Computed values

## gas-phase reaction TeH(nPr) → Te + C3H8
PBE0-D3(BJ) results
remark: not checked against measurements; the products need a change of spin
ΔH‡ (298 K), one step: 155.4 kJ mol⁻¹
ΔS^‡ for one step at 298 K, 1 bar: 0 J/(mol K)